First-principles data

Crystal; Case; Method; Remark; ¹¹⁵In NMR quadrupolar coupling parameter C_Q [MHz]
InGaZnO4 in the amorphous state; "In atom (bonded to 6 O; to 5 O without the defect; 3.95 Å from the defect) at an O vacancy holding two H (charge 0; as two H on metals; the missing O was bonded to 1 Ga and 2 Zn; nearest metals Zn at 1.5 Å, Zn at 2.7 Å, Zn at 2.8 Å, Zn at 3.5 Å and Ga at 3.5 Å)"; HSE06 on r²SCAN geometries; "such values missed their lab check, which had only other elements; a learned potential made the glass; the structure isn't a minimum in HSE06; includes a lasting rearrangement of the glass"; -160